Relaxed structures from a DFT study of these cases:
- a Si dangling bond (backed by three N) with As in place of the Si near the interface of Si3N4 on the polar faces of Al0.25Ga0.75N
- a Si dangling bond (backed by three N) near the interface of Si3N4 on the polar faces of Al0.25Ga0.75N

They can include metastable forms and reference structures, such as a clean host or a free molecule. Learned potentials proposed many of the starting structures, and made any amorphous part.

A periodic cell (Al20AsGa55H20N146Si49), relaxed in HSE06:
291
Lattice="11.4786 0 0 -0.4415 11.4701 0 -0.3003 -0.2072 23.7841" pbc="T T T"
H 7.295 10.319 0.021
N 10.198 1.203 0.476
N 0.04 6.633 0.535
N 9.175 4.411 0.679
N 6.992 1.982 0.802
N 3.832 2.718 0.832
N 0.752 3.525 0.836
N 6.091 5.029 0.765
N 2.124 8.903 0.847
N 10.563 9.684 0.829
N 4.304 11.079 0.772
N 8.306 7.375 0.919
N 5.245 8.044 0.916
N 1.637 0.418 0.959
N 3.101 5.809 0.964
N 7.472 10.423 1.008
Ga 8.744 2.5 1.244
Ga 10.141 7.86 1.335
Al 9.252 10.972 1.321
Ga 6.538 0.276 1.423
Ga 3.363 0.897 1.436
Al 0.406 1.681 1.357
Ga 5.688 3.194 1.397
Ga 10.953 4.875 1.395
Ga 7.835 5.576 1.442
Ga 1.788 7.053 1.375
Al 0.839 10.192 1.425
Ga 2.579 4.097 1.458
Al 4.764 6.271 1.454
Ga 6.989 8.633 1.545
Ga 3.901 9.332 1.497
N 9.229 10.939 3.237
N 0.359 1.758 3.273
N 8.793 2.517 3.254
N 10.965 4.848 3.308
N 10.103 7.843 3.295
N 0.862 10.078 3.332
N 6.528 0.206 3.372
N 3.495 0.957 3.383
N 5.663 3.323 3.356
N 2.576 4.056 3.405
N 7.827 5.549 3.366
N 4.828 6.33 3.375
N 1.733 7.114 3.372
N 3.898 9.323 3.422
N 6.95 8.615 3.453
Ga 1.688 0.449 3.916
Ga 10.099 1.244 3.942
Ga 6.999 2.015 3.927
Al 3.042 5.831 3.919
Ga 10.547 9.649 3.932
Ga 3.905 2.757 3.988
Ga 0.804 3.523 3.965
Ga 9.204 4.288 3.951
Al 6.09 5.057 3.975
Ga -0.032 6.609 3.993
Ga 8.332 7.343 3.978
Al 5.217 8.08 4.015
Al 2.14 8.855 3.999
Ga 7.454 10.436 3.97
Ga 4.346 11.145 4.035
N 3.001 5.844 5.848
N 1.696 0.462 5.891
N 10.098 1.228 5.895
N 6.989 1.959 5.901
N 3.897 2.751 5.93
N 0.776 3.545 5.92
N 9.254 4.301 5.901
N 6.109 5.043 5.86
N -0.03 6.559 5.943
N 8.337 7.361 5.915
N 5.194 8.13 5.895
N 2.166 8.853 5.9
N 10.537 9.652 5.883
N 7.424 10.456 5.922
N 4.37 11.13 5.986
Al 6.549 0.214 6.532
Ga 8.763 2.499 6.512
Ga 5.67 3.259 6.533
Ga 2.571 4.052 6.521
Al 10.984 4.802 6.524
Ga 7.875 5.558 6.498
Ga 4.775 6.32 6.515
Al 1.724 7.094 6.491
Ga 10.114 7.874 6.534
Ga 6.977 8.645 6.505
Al 3.897 9.365 6.524
Ga 0.833 10.147 6.548
Ga 9.212 10.917 6.544
Ga 3.455 0.965 6.563
Ga 0.387 1.738 6.556
N 6.539 0.216 8.436
N 10.993 4.79 8.42
N 7.829 5.553 8.434
N 1.729 7.095 8.381
N 6.948 8.626 8.45
N 3.925 9.328 8.414
N 3.425 1 8.526
N 0.419 1.7 8.527
N 8.759 2.501 8.455
N 5.633 3.283 8.491
N 2.613 4.007 8.482
N 4.829 6.315 8.475
N 10.107 7.91 8.476
N 0.848 10.19 8.521
N 9.213 10.914 8.496
Ga 9.201 4.309 9.029
Ga -0.037 6.602 9.025
Ga 8.315 7.359 9.017
Al 5.225 8.089 9.029
Ga 10.09 1.235 9.108
Ga 6.983 1.998 9.092
Al 3.9 2.758 9.103
Ga 0.846 3.515 9.13
Al 6.108 5.032 9.051
Ga 3.024 5.814 9.09
Ga 2.156 8.857 9.109
Ga 7.428 10.408 9.086
Ga 4.313 11.133 9.065
Al 1.719 0.453 9.166
Ga 10.561 9.693 9.191
N 6.13 4.999 10.945
N -0.016 6.641 10.949
N 8.344 7.38 10.925
N 5.213 8.083 10.918
N 3.904 2.764 11.003
N 9.197 4.312 10.953
N 2.967 5.841 11.038
N 7.432 10.409 11.05
N 4.268 11.046 11.006
N 1.688 0.45 11.089
N 10.07 1.294 11.052
N 7.04 1.979 11.063
N 0.822 3.496 11.127
N 2.18 8.806 11.077
N 10.559 9.753 11.211
Ga 10.971 4.864 11.524
Ga 6.467 0.166 11.595
Al 0.355 1.707 11.645
Al 8.788 2.577 11.576
Ga 5.671 3.227 11.629
Ga 7.862 5.618 11.581
Ga 4.785 6.27 11.559
Ga 10.099 7.898 11.604
Ga 6.984 8.594 11.566
Al 3.928 9.263 11.602
Ga 3.477 0.965 11.704
Al 1.671 7.072 11.675
Ga 2.606 4.057 11.783
Ga 9.133 11.026 11.754
Ga 0.944 10.116 11.866
H 0.239 1.506 13.224
H 3.71 1.12 13.287
N 6.098 0.024 13.428
N 8.944 2.943 13.383
N 10.801 5.197 13.451
N 8.08 5.764 13.496
N 5.012 6.102 13.457
N 1.391 7.156 13.546
N 9.988 7.81 13.497
N 6.978 8.273 13.453
N 4.056 8.686 13.556
N 5.574 3.138 13.734
N 2.952 4.28 13.66
N 9.022 0.003 13.809
N 1.573 9.832 13.816
H 6.544 3.392 13.947
H -0.014 4.533 13.874
Si 9.158 4.563 13.925
H 4.262 9.619 13.946
Si 8.392 7.406 14.008
Si 5.487 7.612 14.044
Si -0.214 6.838 14.111
Si 4.552 4.652 14.217
H 0.46 2.648 14.303
Si 2.381 8.347 14.315
H 9.32 10.981 14.36
Si 5.613 1.354 14.458
Si 6.957 11.194 14.492
Si 8.845 1.724 14.566
N 0.561 3.389 15.005
Si 2.178 3.909 15.127
Si 0.9 10.606 15.112
N 7.266 1.39 15.153
N 1.53 0.807 15.382
N 10.676 10.655 15.532
N 9.215 4.32 15.593
N 3.372 2.746 15.709
N 8.459 7.85 15.718
N 4.663 0.479 15.773
N 10.104 1.84 15.765
N 5.686 7.657 15.755
N 6.588 10.183 15.792
N 4.699 4.839 15.949
N -0.382 6.791 15.863
Si 10.625 3.458 16.02
N 2.806 8.049 16.007
Si -0.094 0.811 16.137
Si 3.027 1.186 16.146
H 9.09 5.13 16.184
N 1.945 5.256 16.257
Si 7.03 8.592 16.295
Si 9.813 7.588 16.74
Si 4.371 7.935 16.749
N 1.282 10.024 16.75
Si 4.532 3.35 16.844
Si 5.268 10.872 16.78
H 6.413 2.061 16.93
Si 0.488 5.752 17.009
Si 3.439 5.4 17.058
Si -0.368 10.203 17.151
Si 2.507 9.164 17.447
N 4.239 9.582 17.378
N 11.071 4.211 17.465
N 5.688 2.368 17.584
N 2.591 1.363 17.79
N 10.295 8.918 17.785
N -0.148 0.318 17.861
N 9.415 6.416 17.925
N 6.839 0.128 18.035
N 4.053 6.709 17.954
N 7.073 8.774 18.012
N 3.495 4.012 18.063
H 2.033 0.627 18.194
As 7.733 5.981 18.422
N 0.584 6.742 18.446
H 8.753 2.143 18.497
Si 7.362 10.367 18.734
Si 2.673 2.737 18.799
Si 10.059 3.894 18.898
Si 5.901 1.289 19.014
N 9.644 2.213 18.978
N 8.347 4.421 19.181
Si 10.543 6.502 19.233
N 2.1 8.847 19.183
Si 10.36 0.688 19.277
N 8.972 10.675 19.352
Si 10.1 9.297 19.484
Si 6.495 8.133 19.586
Si 4.265 6.291 19.675
N 4.975 -0.057 19.813
N 1.299 3.036 19.826
Si 1.587 7.268 19.786
N 10.921 4.972 19.936
N 3.812 2.3 19.983
N 5.419 4.912 20.027
N 2.554 5.869 20.125
N 7.477 6.86 20.116
N 4.882 7.939 20.123
N 6.394 2.492 20.23
N 9.878 7.772 20.158
N 6.632 9.765 20.173
Si 7.105 4.064 20.298
N 2.133 0.323 20.358
N -0.034 9.889 20.436
Si 1.712 10.066 20.423
Si 1.12 4.662 20.468
Si 4.893 3.373 20.614
Si 3.766 0.737 20.656
Si 4.777 9.749 20.654
Si 1.125 1.605 20.906
N 10.985 0.939 20.998
H -0.393 10.701 20.953
Si 8.682 7.367 21.312
H 0.135 8.224 21.348
N 0.683 7.366 21.399
N 3.134 9.896 21.518
Si 7.258 10.092 21.77
N 8.373 0.276 22.025
N 7.348 4.326 22.036
N 0.769 4.831 22.183
N 9.543 6.03 22.214
N 8.193 8.738 22.172
H 7.568 0.824 22.343
N 4.063 0.944 22.333
N 4.506 3.648 22.269
N 5.526 10.152 22.257
Si 9.81 1.255 22.379
N 1.664 2.3 22.395
N 10.107 3.034 22.386
H 5.462 6.142 22.394
Si -0.173 6.241 22.495
Si 8.958 4.407 22.69
Si 5.762 4.752 22.794
Si 4.048 10.832 22.806
Si 3.419 2.416 22.895
Si 0.366 3.351 22.897
H 1.891 8.684 23.611
H 10.216 9.459 23.591
H 7.954 7.333 23.694
H 4.975 7.889 23.681

A periodic cell (Al20AsGa55H20N146Si49, charge -1, net moment 1 μB), relaxed in HSE06:
291
Lattice="11.4786 0 0 -0.4415 11.4701 0 -0.3003 -0.2072 23.7841" pbc="T T T"
H 7.343 10.257 0.021
N 10.192 1.193 0.454
N 0.061 6.632 0.56
N 9.176 4.414 0.692
N 3.843 2.722 0.797
N 0.755 3.523 0.825
N 6.088 5.037 0.814
N 2.132 8.898 0.848
N 10.571 9.676 0.841
N 4.308 11.072 0.757
N 6.99 1.993 0.85
N 8.307 7.367 0.948
N 5.248 8.045 0.929
N 1.64 0.414 0.961
N 3.109 5.806 0.975
N 7.474 10.417 1.009
Ga 8.749 2.489 1.225
Al 0.404 1.676 1.331
Ga 10.151 7.854 1.34
Al 9.255 10.964 1.312
Ga 6.539 0.27 1.39
Ga 3.373 0.902 1.399
Ga 5.678 3.194 1.399
Ga 2.587 4.084 1.436
Ga 10.962 4.87 1.393
Ga 1.8 7.052 1.383
Al 0.844 10.186 1.415
Ga 7.835 5.564 1.465
Al 4.768 6.275 1.47
Ga 3.906 9.338 1.493
Ga 6.989 8.634 1.555
N 9.23 10.935 3.236
N 0.358 1.754 3.259
N 8.801 2.514 3.252
N 10.969 4.843 3.31
N 10.104 7.836 3.302
N 0.865 10.071 3.327
N 6.529 0.196 3.358
N 3.498 0.956 3.363
N 5.657 3.322 3.366
N 2.578 4.049 3.394
N 7.83 5.542 3.387
N 4.828 6.33 3.389
N 1.738 7.111 3.38
N 3.9 9.32 3.422
N 6.951 8.609 3.463
Ga 1.692 0.446 3.891
Ga 10.101 1.24 3.933
Ga 7.001 2.007 3.902
Al 3.043 5.822 3.914
Ga 10.549 9.646 3.924
Ga 3.903 2.75 3.981
Ga 0.807 3.515 3.952
Ga 9.209 4.279 3.95
Al 6.088 5.051 3.979
Ga -0.029 6.603 3.991
Ga 8.334 7.338 3.983
Al 5.216 8.079 4.017
Al 2.143 8.852 3.995
Ga 7.454 10.436 3.963
Ga 4.348 11.146 4.021
N 2.999 5.834 5.845
N 1.697 0.455 5.877
N 10.1 1.22 5.889
N 6.989 1.951 5.889
N 3.894 2.743 5.926
N 0.777 3.536 5.912
N 9.255 4.292 5.903
N 6.107 5.037 5.864
N -0.029 6.552 5.942
N 8.336 7.355 5.919
N 5.192 8.124 5.897
N 2.166 8.847 5.897
N 10.537 9.646 5.878
N 7.424 10.45 5.918
N 4.369 11.125 5.978
Al 6.548 0.208 6.521
Ga 0.388 1.73 6.545
Ga 8.761 2.489 6.503
Ga 5.669 3.248 6.523
Ga 2.57 4.043 6.515
Al 10.986 4.792 6.517
Ga 7.875 5.55 6.493
Ga 4.773 6.313 6.511
Al 1.725 7.087 6.485
Ga 10.116 7.869 6.528
Ga 6.976 8.64 6.501
Al 3.895 9.362 6.518
Ga 0.833 10.143 6.537
Ga 9.212 10.91 6.536
Ga 3.453 0.957 6.555
N 6.536 0.207 8.427
N 8.756 2.49 8.448
N 10.995 4.779 8.413
N 7.827 5.543 8.429
N 1.73 7.087 8.376
N 6.944 8.618 8.445
N 3.922 9.322 8.408
N 3.422 0.992 8.52
N 0.417 1.69 8.517
N 5.63 3.273 8.483
N 2.612 3.998 8.476
N 4.826 6.305 8.471
N 10.107 7.903 8.468
N 0.845 10.182 8.511
N 9.21 10.904 8.488
Ga 9.2 4.299 9.018
Al 6.105 5.021 9.044
Ga -0.037 6.594 9.013
Ga 8.313 7.351 9.005
Al 5.22 8.08 9.022
Ga 10.088 1.224 9.1
Ga 6.977 1.988 9.085
Al 3.897 2.748 9.101
Ga 0.847 3.503 9.123
Ga 3.022 5.804 9.087
Ga 2.154 8.851 9.104
Ga 7.425 10.401 9.081
Ga 4.311 11.125 9.061
Al 1.716 0.443 9.16
Ga 10.56 9.685 9.185
N 9.198 4.3 10.941
N 6.125 4.986 10.937
N -0.017 6.632 10.933
N 8.341 7.371 10.91
N 5.205 8.072 10.908
N 10.067 1.279 11.042
N 3.9 2.755 11.001
N 2.962 5.828 11.033
N 7.426 10.399 11.043
N 4.264 11.036 11
N 1.681 0.438 11.078
N 7.032 1.966 11.053
N 0.822 3.481 11.116
N 2.175 8.8 11.071
N 10.555 9.743 11.202
Ga 10.976 4.853 11.506
Ga 6.461 0.155 11.598
Al 0.352 1.694 11.639
Al 8.782 2.562 11.558
Ga 5.666 3.215 11.633
Ga 7.859 5.608 11.564
Ga 4.781 6.258 11.556
Ga 10.097 7.886 11.59
Ga 6.977 8.581 11.553
Al 3.924 9.254 11.6
Ga 3.468 0.953 11.703
Al 1.668 7.064 11.665
Ga 2.601 4.046 11.791
Ga 9.127 11.012 11.755
Ga 0.939 10.108 11.871
H 0.242 1.496 13.218
H 3.664 1.093 13.279
N 6.093 0.009 13.43
N 8.934 2.92 13.359
N 10.815 5.181 13.427
N 5.005 6.085 13.449
N 6.967 8.249 13.43
N 8.088 5.75 13.471
N 1.386 7.155 13.528
N 9.986 7.795 13.478
N 4.049 8.677 13.548
N 5.567 3.121 13.734
N 2.935 4.271 13.67
N 9.022 -0.023 13.8
N 1.558 9.833 13.818
H 6.536 3.381 13.946
H -0.007 4.518 13.867
Si 9.17 4.542 13.879
H 4.26 9.607 13.943
Si 8.387 7.396 13.988
Si 5.48 7.596 14.04
Si -0.214 6.827 14.099
Si 4.54 4.638 14.222
H 0.458 2.639 14.327
Si 2.369 8.344 14.309
H 9.323 10.967 14.36
Si 5.62 1.337 14.477
Si 6.955 11.166 14.494
Si 8.844 1.704 14.55
N 0.557 3.38 15.027
N 7.274 1.367 15.145
Si 0.905 10.616 15.125
Si 2.173 3.898 15.152
N 1.542 0.816 15.401
N 9.24 4.322 15.54
N 10.68 10.672 15.537
N 10.098 1.837 15.738
N 3.38 2.749 15.725
N 8.454 7.857 15.685
N 4.659 0.463 15.77
N -0.386 6.789 15.844
N 5.678 7.633 15.75
N 6.577 10.142 15.78
N 4.691 4.838 15.944
Si 10.609 3.448 16.03
N 2.78 8.042 15.991
Si -0.092 0.831 16.134
H 9.187 5.179 16.068
Si 3.036 1.193 16.18
N 1.911 5.233 16.294
Si 7.025 8.561 16.312
Si 9.814 7.616 16.715
Si 4.349 7.918 16.732
N 1.28 10.042 16.763
Si 5.259 10.84 16.776
Si 4.558 3.344 16.861
H 6.465 2.083 16.962
Si 0.438 5.743 17.033
Si 3.423 5.386 17.059
Si -0.372 10.24 17.169
Si 2.495 9.156 17.449
N 4.224 9.556 17.351
N 10.996 4.204 17.489
N 5.699 2.341 17.586
N 2.628 1.394 17.826
As 7.698 5.602 17.817
N 10.288 8.94 17.773
N -0.167 0.374 17.859
N 9.328 6.452 17.856
N 4.017 6.708 17.932
N 6.825 0.041 18.009
N 7.102 8.702 18.036
N 3.542 4.029 18.08
H 2.093 0.656 18.255
N 0.473 6.75 18.459
Si 7.362 10.313 18.734
Si 2.751 2.765 18.86
Si 9.958 3.912 18.939
Si 5.95 1.2 19.02
N 9.528 2.247 19.029
Si 10.395 6.488 19.222
N 2.076 8.839 19.17
Si 10.314 0.732 19.27
N 8.296 4.59 19.253
N 8.968 10.692 19.325
H 8.559 2.256 19.386
Si 10.087 9.318 19.478
Si 6.534 8.048 19.624
Si 4.213 6.293 19.654
N 4.925 -0.157 19.765
N 1.328 3.055 19.824
Si 1.511 7.28 19.77
N 3.901 2.358 20.033
N 10.867 4.983 19.952
N 5.438 4.988 20.059
N 2.494 5.886 20.084
N 9.78 7.799 20.14
N 4.871 7.918 20.076
N 6.667 9.709 20.19
N 6.524 2.2 20.255
N 2.162 0.34 20.354
Si 1.09 4.675 20.444
Si 7.151 5.198 20.432
N -0.032 9.903 20.416
Si 1.727 10.075 20.421
Si 3.812 0.765 20.621
Si 5.242 3.255 20.594
N 7.365 6.897 20.586
Si 4.769 9.704 20.635
Si 1.139 1.615 20.895
H -0.397 10.712 20.935
N 10.992 0.962 20.994
N 0.651 7.395 21.402
H 0.116 8.262 21.366
Si 8.723 7.513 21.463
N 3.119 9.833 21.537
H 7.6 1.032 21.582
Si 7.272 10.181 21.772
N 8.339 0.385 21.927
N 7.337 4.543 22.074
N 0.769 4.85 22.173
N 5.526 10.13 22.24
N 4.061 0.908 22.316
Si 9.785 1.292 22.349
N 4.677 3.559 22.26
N 9.57 6.104 22.28
N 8.35 8.956 22.263
N 1.685 2.317 22.385
N 10.095 3.071 22.389
H 5.304 6.14 22.481
Si -0.152 6.263 22.507
Si 8.958 4.464 22.708
Si 3.48 2.418 22.839
Si 5.738 4.772 22.845
Si 4.04 10.802 22.778
Si 0.377 3.362 22.88
H 1.907 8.682 23.611
H 10.169 9.452 23.603
H 7.942 7.278 23.723
H 4.977 7.884 23.694

A periodic cell (Al20AsGa55H20N146Si49, charge -2), relaxed in HSE06:
291
Lattice="11.4786 0 0 -0.4415 11.4701 0 -0.3003 -0.2072 23.7841" pbc="T T T"
H 7.414 10.221 0.016
N 10.201 1.186 0.455
N 0.078 6.624 0.573
N 9.189 4.406 0.702
N 4.322 11.058 0.742
N 3.851 2.708 0.797
N 0.766 3.516 0.825
N 6.095 5.024 0.826
N 2.143 8.889 0.846
N 10.583 9.665 0.844
N 7.003 1.984 0.861
N 5.258 8.034 0.928
N 1.649 0.404 0.968
N 3.119 5.796 0.989
N 8.313 7.353 0.955
N 7.49 10.405 1.008
Ga 8.764 2.481 1.215
Al 0.412 1.669 1.324
Ga 10.161 7.843 1.334
Al 9.267 10.956 1.306
Ga 6.55 0.253 1.367
Ga 3.388 0.886 1.385
Ga 5.685 3.183 1.392
Ga 2.596 4.07 1.43
Ga 10.974 4.863 1.391
Ga 1.81 7.044 1.384
Al 0.853 10.174 1.409
Ga 7.843 5.548 1.468
Al 4.78 6.264 1.469
Ga 6.998 8.626 1.55
Ga 3.917 9.331 1.483
N 9.24 10.93 3.236
N 6.537 0.186 3.347
N 0.366 1.748 3.256
N 8.809 2.507 3.252
N 10.977 4.836 3.312
N 10.11 7.829 3.302
N 0.872 10.061 3.325
N 3.508 0.946 3.357
N 5.663 3.313 3.366
N 2.585 4.04 3.393
N 7.837 5.534 3.393
N 4.836 6.324 3.391
N 1.746 7.105 3.384
N 3.907 9.313 3.417
N 6.958 8.602 3.461
Ga 1.7 0.439 3.88
Ga 10.109 1.234 3.928
Ga 7.008 1.997 3.888
Ga 0.815 3.508 3.948
Ga 9.217 4.271 3.946
Al 3.051 5.814 3.907
Ga 10.556 9.638 3.919
Ga 3.91 2.74 3.974
Al 6.094 5.042 3.975
Ga -0.023 6.597 3.987
Ga 8.34 7.331 3.979
Al 5.223 8.073 4.013
Al 2.151 8.846 3.991
Ga 7.462 10.43 3.954
Ga 4.357 11.138 4.012
N 3.003 5.829 5.842
N 1.701 0.45 5.87
N 10.105 1.215 5.886
N 6.993 1.945 5.882
N 3.897 2.737 5.922
N 0.781 3.532 5.909
N 9.259 4.288 5.901
N 6.11 5.032 5.861
N -0.025 6.548 5.94
N 8.34 7.352 5.917
N 5.196 8.121 5.893
N 2.17 8.843 5.895
N 10.542 9.641 5.874
N 7.428 10.446 5.912
N 4.373 11.121 5.972
Al 6.552 0.204 6.515
Ga 0.393 1.725 6.54
Ga 8.764 2.484 6.496
Ga 5.672 3.242 6.516
Ga 2.574 4.038 6.512
Al 10.991 4.789 6.512
Ga 7.878 5.546 6.487
Ga 4.776 6.309 6.507
Al 1.729 7.083 6.481
Ga 10.12 7.865 6.525
Ga 6.98 8.638 6.497
Al 3.899 9.359 6.514
Ga 0.837 10.139 6.533
Ga 9.215 10.905 6.531
Ga 3.456 0.952 6.55
N 6.536 0.205 8.421
N 8.757 2.488 8.44
N 10.997 4.778 8.405
N 7.825 5.542 8.422
N 1.73 7.086 8.372
N 6.943 8.618 8.44
N 3.921 9.321 8.403
N 3.423 0.99 8.515
N 0.419 1.688 8.511
N 5.628 3.273 8.477
N 2.612 3.996 8.473
N 4.825 6.305 8.466
N 10.109 7.901 8.465
N 0.845 10.18 8.506
N 9.211 10.9 8.482
Ga 9.202 4.3 9.009
Al 6.104 5.021 9.041
Ga -0.036 6.591 9.014
Ga 8.313 7.35 9.001
Al 5.219 8.08 9.019
Ga 10.09 1.22 9.092
Ga 6.976 1.989 9.077
Al 3.896 2.748 9.1
Ga 0.845 3.502 9.122
Ga 3.021 5.802 9.087
Ga 2.154 8.85 9.104
Ga 7.426 10.401 9.08
Ga 4.311 11.124 9.059
Al 1.716 0.441 9.157
Ga 10.56 9.685 9.187
N 9.195 4.306 10.925
N 6.121 4.989 10.932
N -0.019 6.628 10.931
N 8.338 7.373 10.902
N 5.201 8.074 10.902
N 10.066 1.277 11.028
N 7.027 1.973 11.04
N 3.895 2.758 10.999
N 2.958 5.829 11.031
N 7.423 10.404 11.041
N 4.261 11.037 10.996
N 1.676 0.437 11.07
N 0.815 3.482 11.113
N 2.172 8.8 11.069
N 10.552 9.745 11.2
Al 8.782 2.564 11.538
Ga 10.967 4.853 11.518
Ga 6.458 0.164 11.594
Al 0.347 1.694 11.636
Ga 5.662 3.22 11.635
Ga 7.857 5.611 11.563
Ga 4.777 6.261 11.556
Ga 10.095 7.886 11.589
Ga 6.975 8.582 11.551
Al 3.922 9.255 11.601
Ga 3.46 0.954 11.702
Al 1.663 7.064 11.67
Ga 2.592 4.047 11.796
Ga 9.122 11.018 11.766
Ga 0.935 10.108 11.877
H 0.242 1.493 13.213
H 3.63 1.092 13.273
N 8.948 2.926 13.322
N 6.094 0.047 13.423
N 10.801 5.183 13.438
N 4.987 6.092 13.448
N 6.962 8.244 13.42
N 8.076 5.753 13.464
N 1.378 7.161 13.528
N 9.982 7.793 13.468
N 4.046 8.685 13.541
N 5.55 3.139 13.731
N 2.906 4.278 13.675
N 9.024 0 13.792
N 1.554 9.839 13.817
H 6.514 3.411 13.949
H -0.025 4.519 13.882
Si 9.153 4.545 13.887
H 4.255 9.611 13.946
Si 8.387 7.398 13.991
Si 5.477 7.601 14.04
Si -0.224 6.832 14.114
Si 4.511 4.65 14.226
H 0.419 2.654 14.347
Si 2.364 8.348 14.31
H 9.319 10.992 14.361
Si 5.623 1.361 14.486
Si 6.959 11.204 14.485
Si 8.848 1.751 14.554
N 0.521 3.399 15.04
N 7.277 1.401 15.14
Si 0.906 10.625 15.129
Si 2.143 3.906 15.165
N 1.545 0.828 15.399
N 9.181 4.271 15.526
N 10.685 10.68 15.541
N 10.099 1.834 15.746
N 3.366 2.765 15.729
N 5.686 7.652 15.745
N 8.464 7.887 15.668
N 6.567 10.167 15.749
N 4.66 0.48 15.766
N -0.394 6.805 15.849
N 4.661 4.856 15.941
N 2.785 8.047 15.983
Si -0.088 0.839 16.139
Si 10.566 3.462 16.055
Si 3.037 1.205 16.182
H 8.607 4.804 16.189
N 1.878 5.235 16.308
Si 7.04 8.595 16.287
Si 9.797 7.614 16.734
Si 4.357 7.92 16.731
N 1.288 10.053 16.763
Si 5.267 10.851 16.773
Si 4.551 3.363 16.864
H 6.47 2.117 16.974
Si 0.395 5.75 17.048
Si 3.392 5.396 17.064
Si -0.366 10.25 17.177
N 4.229 9.563 17.339
Si 2.501 9.159 17.447
N 10.959 4.216 17.505
N 5.688 2.353 17.586
N 2.636 1.401 17.829
N 10.297 8.956 17.784
N -0.16 0.393 17.861
As 7.586 5.733 17.879
N 9.312 6.498 17.891
N 3.993 6.716 17.925
N 6.835 0.054 18.003
N 7.146 8.758 17.992
N 3.536 4.04 18.085
H 2.107 0.659 18.261
N 0.456 6.756 18.472
Si 7.369 10.319 18.741
Si 2.759 2.77 18.869
Si 5.957 1.201 19.017
N 9.512 2.268 19.042
Si 9.901 3.951 18.952
Si 10.362 6.511 19.239
N 2.082 8.838 19.163
Si 10.311 0.756 19.267
N 8.278 4.638 19.286
N 8.977 10.715 19.336
H 8.544 2.262 19.404
Si 6.606 7.914 19.519
Si 10.091 9.334 19.488
Si 4.23 6.294 19.648
N 4.946 -0.164 19.76
N 1.336 3.058 19.828
Si 1.511 7.279 19.763
N 3.912 2.359 20.04
N 10.854 4.997 19.965
N 4.911 7.901 20.037
N 5.436 4.989 20.097
N 2.494 5.887 20.077
N 9.779 7.826 20.179
N 6.695 9.658 20.175
N 6.532 2.194 20.254
N 2.179 0.338 20.355
Si 1.082 4.683 20.434
N -0.013 9.91 20.418
Si 1.746 10.07 20.418
Si 7.161 5.246 20.453
Si 3.833 0.756 20.614
Si 5.259 3.258 20.598
Si 4.835 9.661 20.606
N 7.358 6.927 20.737
Si 1.154 1.615 20.891
H -0.374 10.718 20.938
N 11.004 0.974 20.99
N 0.664 7.398 21.413
H 0.122 8.261 21.374
Si 8.736 7.547 21.515
N 3.144 9.814 21.522
H 7.609 1.047 21.555
Si 7.294 10.179 21.748
N 8.342 0.401 21.915
N 7.343 4.539 22.097
N 0.782 4.847 22.174
N 5.553 10.12 22.227
N 4.073 0.893 22.314
Si 9.791 1.297 22.331
N 4.694 3.539 22.275
N 9.588 6.115 22.315
N 8.406 9.015 22.306
N 1.695 2.309 22.388
N 10.104 3.074 22.397
H 5.287 6.128 22.51
Si -0.138 6.26 22.507
Si 8.965 4.472 22.712
Si 4.06 10.779 22.75
Si 3.494 2.403 22.834
Si 5.747 4.764 22.848
Si 0.387 3.359 22.874
H 1.914 8.669 23.608
H 10.153 9.444 23.607
H 7.94 7.243 23.728
H 4.991 7.87 23.692
